{"formula": "ordered Ga0.5Al0.5As", "sg": "P-4m2", "case": "ε_biaxial = +2%, strain plane (001)", "xc": "PBE", "unit-cell edge length a [Å]": 4.144, "lattice constant c [Å]": 5.649}
{"formula": "Ga2InSc3N6", "sg": "P2/m", "xc": "PBE0", "calculated E_g [eV]": 3.16}
{"formula": "ordered In0.75Ga0.25Te", "sg": "P-1", "case": "(010) surface, film thickness 7.0 Å", "xc": "PBEsol", "surface energy σ [J/m²]": 0.50}
{"formula": "MoTaS2Se2", "sg": "P-6m2", "case": "neutral point defect Se_Ta, periodic cell with 24 atoms", "xc": "PBE+D3(BJ)", "mean outward displacement of first-shell atoms from the defect site [Å]": 0.108, "maximum change in position of a host atom [Å]": 0.125}
{"formula": "ordered In0.5Ga0.5As", "sg": "Amm2", "xc": "PBE", "unit-cell edge length a [Å]": 4.215, "length of lattice vector b [Å]": 16.88, "lattice constant c [Å]": 11.94}
{"formula": "Sb2Te3", "sg": "R-3m", "case": "isolated sheet, 3L", "xc": "r2SCAN+D3(BJ)", "directional harmonic mean hole mass ⟨1/m_h*⟩⁻¹ [m0]": 0.120}
{"formula": "LiInO", "case": "(110)-oriented film, with a thickness of about 9 Å, orientation given in the ordered crystal's own axes", "xc": "PBE", "unit-cell edge length a [Å]": 4.285, "length of lattice vector b [Å]": 4.517, "average nearest-neighbor distance [Å]": 2.116, "vertical distance between the top and bottom atoms [Å]": 7.034}
{"formula": "V2LuYO8", "sg": "I-4m2", "xc": "PBE", "unit-cell edge length a [Å]": 7.120, "lattice constant c [Å]": 6.277, "ρ [g/cc]": 5.153, "average nearest-neighbor distance [Å]": 1.816, "minimum distance between any two atoms [Å]": 1.720}
{"formula": "face-centered cubic Ir", "case": "(001) surface, film thickness 21.1 Å", "xc": "MEAM (force field)", "surface energy σ [J/m²]": 2.91}
{"formula": "pyrite-type NiAs2", "sg": "Pa-3", "case": "neutral Ni-on-As antisite, 24-atom cell, As-rich", "xc": "r2SCAN", "remark": "doubtful: it includes the strain energy of another functional's geometry", "formation energy E_f [eV]": 2.68}
{"formula": "BeSiP2", "sg": "R3m", "case": "(11-20) surface, film thickness 10.8 Å", "xc": "HSE06@PBE", "calculated smallest valence-to-conduction band gap at the same k-point [eV]": 1.604}
{"formula": "ZnCd2Te3", "sg": "Imm2", "case": "(100) surface, film thickness 4.5 Å", "xc": "PBE", "electron affinity (EA) [eV]": 3.01}